Simulation summary

| Crystal | Symmetry | Method | Result |
|---|---|---|---|
| CuMgBa | #139 | DFT-r2SCAN | shortest Mg–Cu bond length 2.70 Å; shortest Ba–Cu bond length 3.43 Å |
| C18H36B20Cu2 | P-1 | r²SCAN+rVV10 | shortest C–H bond length 1.08 Å; shortest B–H bond length 1.18 Å; first-neighbor distance r(C–C) 1.39 Å; shortest Cu–C bond length 1.91 Å |